Computed values

With r2SCAN-D4//ωB97X-D3(BJ), we obtain for the gas-phase dissociation IrOF3 → IrF3 + O (remark: not checked against measurements) a bond dissociation energy at 0 K of 4.43 eV. With LC-ωPBE-D3(BJ)/SMD//B3LYP-D4, we obtain for the aqueous-phase Cl2 oxidation of the Si(SiH3)F2-SiH3 cluster model of Si at its Si-Si bond (extra explicit H2O: 3, etchant: 1 mol/L, reaction type: multistep oxidation) (remark: this method missed its lab check) a Gibbs energy barrier at 25 °C (largest rise from the reactants or any minimum reached first) of 64.8 kJ/mol and a log10 of the Eyring rate per bond in s⁻¹ (25 °C, 1 mol/L of etchant) of 1.4. With B2GP-PLYP-D3(BJ)//ωB97X-D3(BJ), we obtain for the gas-phase dissociative ionization e⁻ + AlCl(NHMe) → Al(NHMe) + Cl⁺ + 2 e⁻ (remark: not checked against measurements) a thermochemical threshold energy at 0 K of 16.24 eV. Calculations on a surface Si atom (bonded to 4 Ni and Si, and to C of the adsorbate; 0.2 Å above the adsorbate-free surface's top heavy atom; one of 2 alike) beside intact adsorbed NiCp2 on clean NiSi(010) slab (Miller indices referred to the Pnma cell with b shortest) (areal coverage of 0.89 per square nanometer) with RPBE ΔSCF on r2SCAN+rVV10 geometries (remark: its lab check passed, but had no case like this; the thin slab distorts; the surface is metastable, as it has a lower form; partly dissociated, with a bond stretched by over 18%) yield a core-level Si 2p3/2 binding energy (from the Fermi level, calibrated to one measured line) of 99.34 eV and a core-level Si 2p3/2 binding-energy shift (relative to the substrate's own line) of -0.34 eV. With r2SCAN+rVV10//rev-vdW-DF2, we obtain for AlH2F(ads) → AlH2(ads) + F(ads) on the Ru(0001) surface (remark: this method puts whole depositions too far uphill) a reaction energy (each species adsorbed separately) of 1.90 eV. Calculations on a free-standing (111) nanofilm (thickness 0.46 nm) of cubic Al (Fm-3m) (2 monolayers) with RPBE on rescaled r2SCAN geometries (remark: not checked against measurements) yield an excess energy over the bulk crystal (0 K) of 0.327 eV/atom and an excess energy per nominal surface area (0 K) of 0.73 J/m². With rev-vdW-DF2//r2SCAN+rVV10, we obtain for the reaction O-H* + SiH2(NEt2)2 → O-SiH(NEt2)2* + H2 (SiH2(NEt2)2 = bis(diethylamino)silane) on methylated amorphous SiO2 with 2.8 Si-CH3/nm² and 1.4 OH/nm² (model of SiOCH) (surface cell area 1.45 nm²) (remark: not checked against measurements; one patch of a glass that a learned potential made; the slab may have a lower form) a reaction energy (from the separated reactants to the adsorbed products) of -1.77 eV, a reaction energy (from the separated reactants to the separated products) of -1.70 eV and a desorption energy of the gaseous product of 0.07 eV. Calculations on an As atom occupying a N lattice site (AsN) in 2H-AlN (q = +3, S = 1/2, approximately C1 symmetry) with r2SCAN on HSE06 geometries yield a net spin on all the Al atoms of 0.14 electrons, a net spin on all the As atoms of 0.48 electrons and a net spin on all the N atoms of 0.38 electrons. Calculations on rutile TiO2 with 1 Sc for Ti and 1 interstitial Li in 8 formula units (lowest arrangement found, stress-free, space group P1, the ideal rutile cell's axes a ≤ b, single domain at 0 K and fixed strain) with r2SCAN+rVV10 with PBEsol's Born charges and ε∞ (remark: this method missed its lab check; functionals disagree on whether it's polar; seems to include a switch that may be irreversible; the cell is polar, so this may be a frozen ferroelectric's response; undoped rutile TiO2 comes out much too soft) yield a permittivity between fields of ±1 MV/cm (along c) of 148, a polarization induced by 1 MV/cm (along c, in the stiffer sense) of 10.48 μC/cm², an energy density stored at 1 MV/cm (along c, in the stiffer sense) of 4.97 J/cm³, a polarization induced by 1 MV/cm (along c, in the softer sense) of 15.48 μC/cm² and an energy density stored at 1 MV/cm (along c, in the softer sense) of 4.94 J/cm³. With RPBE//rev-vdW-DF2, we obtain for the elementary step cyclo[C(CH3)CH2CH2CH2CHCH]* → cyclo[C(CH3)CH2CH2CHCHCH]* + H* on the Mo(110) surface an activation barrier from the adsorbed reactant of 0.34 eV. With HSE06 on r2SCAN geometries, we obtain for a Ga atom (bonded to 6 O; 2.51 Å from the defect) at interstitial H (charge +1; as a hydroxyl; nearest metals Ga at 2.5 Å, Ga at 2.5 Å, Ga at 2.7 Å, Ga at 3.3 Å and Ga at 3.5 Å) in indium gallium oxide (amorphous, 1 In per 2 Ga) (remark: such values missed their lab check; a learned potential made the glass) a quadrupole coupling C_Q of ⁷¹Ga of 8.2 MHz. Calculations on the gas-phase dissociation AuI2 → AuI + I with B2GP-PLYP-D3(BJ)//ωB97X-D3(BJ) (remark: not checked against measurements) yield a bond dissociation energy at 0 K of 1.96 eV. Calculations on the vacancy-C pair (VO–CO) in beta-Ga2O3 (charge +1, spin 1/2, on the O site with 3 Ga at a mean 1.91 Å and the O site with 4 Ga at a mean 2.01 Å, about Cs symmetry, nucleus: Ga with 3 O at 1.87 to 1.89 Å and 1 C at 1.94 Å, 1.94 Å from the atom with the most spin) with r2SCAN on HSE06 geometries (remark: this charge is never the stable one; the isotropic part lacks core polarization; in a test radical the isotropic part was over 25% off the all-electron value) yield an isotropic ⁶⁹Ga hyperfine coupling a of -123 MHz and an axial ⁶⁹Ga hyperfine coupling b (A∥ = a + 2b) of 11.4 MHz. Calculations on cubic Si (Fd-3m) (uniaxial tension along [111] superimposed on a constant hydrostatic pressure of 4 GPa, other stress components relaxed, stress and strain relative to the hydrostatic state) with RPBE yield a true tensile stress (at 1% tensile strain) of 1.84 GPa, a true tensile stress (at 2.5% tensile strain) of 4.54 GPa, a true tensile stress (at 5% tensile strain) of 8.86 GPa, a true tensile stress (at 7.5% tensile strain) of 12.8 GPa, a true tensile stress (at 10% tensile strain) of 16.3 GPa and a true tensile stress (at 12.5% tensile strain) of 19.2 GPa. With RPBE//rev-vdW-DF2, we obtain for IrI2(ads) → IrI(ads) + I(ads) on the Ir(111) surface (remark: this method puts whole depositions too far uphill) a reaction energy (each species adsorbed separately) of -0.38 eV. Calculations on an O atom (bonded to 3 Al at 1.77 to 1.97 Å; 4.0 Å into the amorphous Al2O3 from the interface) in a stack of all-amorphous Al2O3-on-InGaZnO4 stack with HSE06 ΔSCF (remark: atoms' shifts narrowly missed their lab check; one small model of the interface; the band offset between the layers probably has the wrong sign) yield a core-level O 1s binding-energy shift (relative to the mean line inside the amorphous InGaZnO4) of 1.03 eV.